{"compound": "α-quartz silicon dioxide", "space_group": "P3_221", "system": "P_O, charge +1, spin 1, about C1 symmetry, nucleus: O with 2 Si at 1.61 to 1.62 Å, 3.25 Å from the atom with the most spin", "method": "PBEsol on HSE06 geometries", "remark": "the ground state is unsure", "¹⁷O hyperfine coupling (Axx + Ayy + Azz)/3 [MHz]": -5.32, "¹⁷O anisotropic hfi parameter (A∥ − a)/2 [MHz]": -1.61, "¹⁷O NQCC [MHz]": -5.04, "net spin within the atom's Voronoi cell [electrons]": 0.029}
{"compound": "zinc(II) oxide", "system": "Cu_Zn-N_O, charge +2, spin 1, about Cs symmetry, nucleus: O with 1 N at 1.36 Å and 2 Zn at 2.11 Å, 1.36 Å from the atom with the most spin", "method": "PBEsol on HSE06 geometries", "¹⁷O hyperfine coupling (Axx + Ayy + Azz)/3 [MHz]": -6.13, "¹⁷O anisotropic hfi parameter (A∥ − a)/2 [MHz]": -11.6, "¹⁷O NQCC [MHz]": -9.65, "net spin within the atom's Voronoi cell [electrons]": 0.254}
{"compound": "α-aluminum oxide", "space_group": "R-3c", "system": "Ge_Al, charge 0, spin 1/2, about C3 symmetry, nucleus: O with 4 Al at 1.84 to 1.99 Å, 4.18 Å from the atom with the most spin, mean of 3 alike", "method": "hybrid DFT (HSE06)", "remark": "this charge is never the stable one", "¹⁷O hyperfine coupling (Axx + Ayy + Azz)/3 [MHz]": -5.81, "¹⁷O anisotropic hfi parameter (A∥ − a)/2 [MHz]": -0.83, "¹⁷O NQCC [MHz]": 2.21, "asymmetry parameter η": 0.76, "net spin within the atom's Voronoi cell [electrons]": 0.005, "s contribution to the site's PAW-sphere spin magnetisation [electrons]": 0.001}
{"compound": "disilicon dinitride oxide", "space_group": "Cmc2_1", "system": "V_N-V_Si, charge +1, spin 1, about C1 symmetry, nucleus: O with 2 Si at 1.62 to 1.63 Å, 2.62 Å from the atom with the most spin", "method": "r²SCAN on HSE06 geometries", "remark": "in a test radical the isotropic part was over 25% off the all-electron value", "¹⁷O hyperfine coupling (Axx + Ayy + Azz)/3 [MHz]": -4.11, "¹⁷O anisotropic hfi parameter (A∥ − a)/2 [MHz]": -4.38}
{"compound": "c-indium(III) oxide", "system": "F_i-H_i, charge +1, spin 1/2, about C1 symmetry, nucleus: O with 4 In at 2.09 to 2.40 Å, 2.45 Å from the atom with the most spin", "method": "r²SCAN on HSE06 geometries", "remark": "the defect's images may have set the spin's place; in a test radical the isotropic part was over 25% off the all-electron value", "¹⁷O hyperfine coupling (Axx + Ayy + Azz)/3 [MHz]": -45.6, "¹⁷O anisotropic hfi parameter (A∥ − a)/2 [MHz]": -58.0}
{"compound": "monoclinic zirconium dioxide", "system": "Ti_Zr, charge +2, spin 1, about C1 symmetry, nucleus: O with 3 Zr at 2.06 to 2.14 Å, 4.99 Å from the atom with the most spin", "method": "PBEsol on HSE06 geometries", "remark": "a lower, rearranged state exists", "¹⁷O hyperfine coupling (Axx + Ayy + Azz)/3 [MHz]": -2.47, "¹⁷O anisotropic hfi parameter (A∥ − a)/2 [MHz]": -5.62, "net spin within the atom's Voronoi cell [electrons]": 0.072}
{"compound": "monoclinic hafnia", "space_group": "P2_1/c", "system": "Co_Hf, charge -1, spin 2, about C1 symmetry, nucleus: O with 1 Co at 2.02 Å and 2 Hf at 2.02 to 2.03 Å, 2.02 Å from the atom with the most spin", "method": "r²SCAN on HSE06 geometries", "remark": "in a test radical the isotropic part was over 25% off the all-electron value", "¹⁷O hyperfine coupling (Axx + Ayy + Azz)/3 [MHz]": -16.2, "¹⁷O anisotropic hfi parameter (A∥ − a)/2 [MHz]": -5.87}
{"compound": "InGaZnO4", "space_group": "P2/m", "system": "vacancy of In next to interstitial H, Ga and Zn ordered in rows, charge -1, spin 1/2, on the In site with 6 O at a mean 2.19 Å, about Cs symmetry, nucleus: O with 1 Zn at 2.02 Å and 2 In at 2.22 to 2.23 Å, with the most spin", "method": "DD-PBE0 on HSE06 geometries", "¹⁷O hyperfine coupling (Axx + Ayy + Azz)/3 [MHz]": -50.1, "¹⁷O anisotropic hfi parameter (A∥ − a)/2 [MHz]": -133, "¹⁷O NQCC [MHz]": -14.6, "net spin within the atom's Voronoi cell [electrons]": 0.923}
{"compound": "ordered Hf0.5Zr0.5O2", "space_group": "Pc", "system": "N_O-V_O, polar orthorhombic phase, Hf and Zr in alternate (001) planes, charge 0, spin 1/2, on the O site with 1 Hf and 2 Zr at a mean 2.11 Å and the O site with 2 Hf and 2 Zr at a mean 2.19 Å, about C1 symmetry, nucleus: O with 2 Zr at 2.14 to 2.16 Å and 2 Hf at 2.14 to 2.28 Å, 2.16 Å from the atom with the most spin", "method": "PBEsol on HSE06 geometries", "¹⁷O hyperfine coupling (Axx + Ayy + Azz)/3 [MHz]": -14.3, "¹⁷O anisotropic hfi parameter (A∥ − a)/2 [MHz]": -2.00, "¹⁷O NQCC [MHz]": -1.13, "net spin within the atom's Voronoi cell [electrons]": 0.015}
{"compound": "rutile germania", "system": "N_O-H_i, charge +1, spin 1/2, about Cs symmetry, nucleus: O with 3 Ge at 1.89 to 1.91 Å, 2.66 Å from the atom with the most spin, mean of 2 alike", "method": "hybrid DFT (HSE06)", "¹⁷O hyperfine coupling (Axx + Ayy + Azz)/3 [MHz]": -6.66, "¹⁷O anisotropic hfi parameter (A∥ − a)/2 [MHz]": -3.79, "¹⁷O NQCC [MHz]": 7.88, "asymmetry parameter η": 0.19, "net spin within the atom's Voronoi cell [electrons]": 0.019, "s contribution to the site's PAW-sphere spin magnetisation [electrons]": 0.001}
{"compound": "4H-silicon carbide", "system": "O_C-O_C, 4H polytype, charge -1, spin 1/2, on the hexagonal site of C and the hexagonal site of C, about C1 symmetry, nucleus: O with 3 Si at 1.67 to 1.92 Å, part of the defect, 1.86 Å from the atom with the most spin", "method": "PBEsol on HSE06 geometries", "¹⁷O hyperfine coupling (Axx + Ayy + Azz)/3 [MHz]": -7.59, "¹⁷O anisotropic hfi parameter (A∥ − a)/2 [MHz]": -3.09, "¹⁷O NQCC [MHz]": 3.57, "net spin within the atom's Voronoi cell [electrons]": 0.024}
{"compound": "anatase (titania)", "system": "Cu_Ti, charge +2, spin 5/2, about Cs symmetry, nucleus: O with 3 Ti at 1.91 to 2.03 Å, 3.88 Å from the atom with the most spin, mean of 2 alike", "method": "DD-PBE0 on HSE06 geometries", "remark": "a lower, rearranged state exists", "¹⁷O hyperfine coupling (Axx + Ayy + Azz)/3 [MHz]": -2.17, "¹⁷O anisotropic hfi parameter (A∥ − a)/2 [MHz]": -1.84, "¹⁷O NQCC [MHz]": 1.38, "net spin within the atom's Voronoi cell [electrons]": 0.059}
{"compound": "beta-Ga2O3", "space_group": "C2/m", "system": "vacancy of Ga next to a vacancy of O, charge 0, spin 1/2, on the Ga site with 4 O at a mean 1.84 Å and the O site with 3 Ga at a mean 1.91 Å, about Cs symmetry, nucleus: O with 4 Ga at 1.89 to 2.14 Å, 2.71 Å from the atom with the most spin, mean of 2 alike", "method": "hybrid DFT (HSE06)", "¹⁷O hyperfine coupling (Axx + Ayy + Azz)/3 [MHz]": -5.27, "¹⁷O anisotropic hfi parameter (A∥ − a)/2 [MHz]": -4.20, "¹⁷O NQCC [MHz]": -2.15, "asymmetry parameter η": 0.56, "net spin within the atom's Voronoi cell [electrons]": 0.021, "s contribution to the site's PAW-sphere spin magnetisation [electrons]": 0.001}
{"compound": "hexagonal lanthana", "system": "V_O-H_i, charge -2, spin 3/2, on the O site with 4 La at a mean 2.39 Å, about C3v symmetry, nucleus: O with 6 La at 2.68 to 2.83 Å, 6.52 Å from the atom with the most spin, mean of 3 alike", "method": "PBEsol on HSE06 geometries", "remark": "the ground state is unsure", "¹⁷O hyperfine coupling (Axx + Ayy + Azz)/3 [MHz]": -2.05, "¹⁷O anisotropic hfi parameter (A∥ − a)/2 [MHz]": -0.33, "¹⁷O NQCC [MHz]": 0.52, "net spin within the atom's Voronoi cell [electrons]": 0.011}
{"compound": "C-type yttria", "system": "V_Y, charge -2, spin 1/2, on the Y site with 6 O at a mean 2.28 Å, about C1 symmetry, nucleus: O with 3 Y at 2.15 to 2.20 Å, 3.2 Å from the atom with the most spin", "method": "PBEsol on HSE06 geometries", "remark": "this charge is never the stable one", "¹⁷O hyperfine coupling (Axx + Ayy + Azz)/3 [MHz]": -3.28, "¹⁷O anisotropic hfi parameter (A∥ − a)/2 [MHz]": -10.3, "¹⁷O NQCC [MHz]": -2.01, "net spin within the atom's Voronoi cell [electrons]": 0.072}